Calculated properties

Q: What does r2SCANh give for orthorhombic Ni3O(OH)4 (Pnma, orthorhombic) (remark: the magnetic order is undecided)?
A: The largest atomic moment is 1.69 μB, the magnetisation is 0.00 T and the lead of parallel spins over the best other order is -38 meV per magnetic atom.

Experimentally, LiHg3 (P63/mmc) has a band gap of 0 eV (DO_19, a metal, no gap).
Q: What does r2SCAN give for LiHg3 (P63/mmc)?
A: The calculated band gap is 0.0 eV.

Task: estimate the r2SCAN result for ZrMn6GaSn5 (P-6m2).
Answer: chroma C* 3, lightness L* 78.6, redness a* 1, yellowness b* 3, least plasma energy over polarisations 1.14 eV and ratio of the second-greatest to the greatest of the three principal plasma energies 0.55

Q: What does strained cells' stresses (r2SCAN+rVV10) give for rhombohedral SrBi2Te4 (R-3m, rhombohedral)?
A: The longitudinal modulus, as AMSET was given it is 55 GPa.

Q: What does r2SCAN give for hexagonal TbRh3Be2 (P6/mmm, hexagonal)?
A: The bulk modulus is 166 GPa.

Task: estimate the r2SCAN result for orthorhombic HoBiS3 (Pnma, orthorhombic).
Answer: volume 23 Å³/atom

Task: estimate the r2SCAN+rVV10 result for AcVO4 (P21/c).
Answer: density 6.43 g/cm³, energy above competing phases -284 meV/atom and cohesive energy 6.72 eV/atom

Q: What does r2SCAN+rVV10 give for tetragonal CaAc2Ge2 (P4/mbm, tetragonal)?
A: The magnetic moment is 0.0 μB/atom.

Task: estimate the PBEsol result for tetragonal MnPd4Au4 (I4/mmm, tetragonal).
Answer: mean spin polarisation of a current that phonons alone scatter 45 %, largest spin polarisation along any direction of a current that phonons alone scatter 53 %, size of the mean spin polarisation of a current that phonons alone scatter 45 % and phonon-limited resistivity at 300 K along the best direction 2.57 μΩ cm

Q: What does r2SCAN give for trigonal BaCa2MgSi2O8(0001) surface (P-3, trigonal)?
A: The surface energy is 1.1 J/m2.

Task: estimate the r2SCAN result for tetragonal PbLa4Te3 (I4/mmm, tetragonal).
Answer: bulk modulus 55 GPa

Task: estimate the r2SCAN result for tetragonal SrNdAlO4 (I4mm, tetragonal).
Answer: density 6.20 g/cm³ and energy above competing phases 0 meV/atom

Q: What does r2SCAN give for Sr3CaS4 (Cmmm)?
A: The shear modulus is 37 GPa and the Young's modulus is 90 GPa.

Task: estimate the HSE06 result for cubic TlAs (F-43m, cubic).
Answer: calculated band gap 0.0 eV

Experiment gives Y3Al5O12 (Ia-3d) an electronic permittivity of 3.5 (garnet).
Task: estimate the r2SCAN result for YAG (Y3Al5O12) (Ia-3d, cubic).
Answer: electronic permittivity 3.40, lowest optical vibration at Γ 120 cm⁻¹ and highest vibration at Γ, with the longitudinal shift 867 cm⁻¹

Q: What does r2SCAN give for hexagonal MnMoN2 (P6_3/mmc, hexagonal)?
A: The formation energy is -0.6 eV/atom.

Task: estimate the AMSET without the carriers' screening of phonons (r2SCAN's bands fitted to HSE06's, with spin-orbit coupling) result for orthorhombic NbBr2Cl2 (Immm, orthorhombic).
Answer: share of polar phonons in the pure crystal's scattering of holes at 900 K 81 %, ratio of the best axis's peak power factor with holes at 900 K by AMSET to the worst axis's at that doping 20.2, peak power factor with holes at 900 K by AMSET along the best axis 0.2 μW/(cm K²), conductivity with 10¹⁹ holes per cm³ at 900 K by AMSET 0.00 S/cm and mobility with 10¹⁹ holes per cm³ at 900 K by AMSET 0.0 cm²/(V s)

Q: What does r2SCAN give for cubic Sc4S3(3 2 1) surface (I-43d, cubic)?
A: The surface energy is 1.2 J/m2.

Q: What does r2SCAN give for monoclinic La2Zr3Si4(3 0 -2) surface (P2_1/c, monoclinic)?
A: The surface energy is 1.4 J/m2.

Q: What does r2SCAN give for Ag2InGaTe4 (I-4)?
A: The volume is 32 Å³/atom.

Task: estimate the r2SCAN result for orthorhombic Rb2Ag3In (Pmma, orthorhombic).
Answer: shear modulus 14 GPa and Young's modulus 36 GPa

Task: estimate the r2SCAN result for BaAgIn2Sn (I4mm).
Answer: formation energy -0.5 eV/atom

Task: estimate the HSE06 result for ZrV2O6 (Cm).
Answer: calculated least direct gap 1.97 eV and calculated band gap with spin-orbit coupling 1.95 eV

Q: What does HSE06, on the structure from HSEsol, of the electrons alone, at long wavelengths give for orthorhombic Ag2S3 (Fdd2, orthorhombic)?
A: The refractive index in HSE06 is 2.355 and the birefringence in HSE06 is 0.438.

Q: What does phonons alone in r2SCAN, at 300 K give for cubic ScMo2 (Fd-3m, cubic)?
A: The mean free path of electrons at 300 K in r2SCAN is 3.6 nm.

Q: What does r2SCAN+U give for monoclinic Cu6Mn9O20 (C2/m, monoclinic)?
A: The volume is 10 Å³/atom.

Task: estimate the r2SCAN+U result for rhombohedral Na2Ti3Cl8 (R-3m, rhombohedral).
Answer: density 2.46 g/cm³ and energy above competing phases 4 meV/atom

Q: What does r2SCAN+rVV10 give for β-HfMo2O8 (C2/c)?
A: The volume is 13 Å³/atom.

Task: estimate the r2SCAN+U with independent particles and r2SCAN+U's gap result for spinel CdFe2O4 (Fd-3m, cubic).
Answer: electronic permittivity by independent particles 5.33, absorption coefficient at 589 nm 0.00 per μm and limiting solar efficiency of a film 30 nm thick 6.5 %

Q: What does r2SCAN+rVV10 give for Bi4Si3O12 (I-43d)?
A: The shear modulus is 58 GPa and the Young's modulus is 137 GPa.

Task: estimate the HSE06 result for orthorhombic Ca2OSe (Pmmn, orthorhombic).
Answer: calculated band gap 3.2 eV

Q: What does r2SCAN give for orthorhombic Y2AlGe3 (Pnma, orthorhombic)?
A: The magnetic moment is 0.0 μB/atom.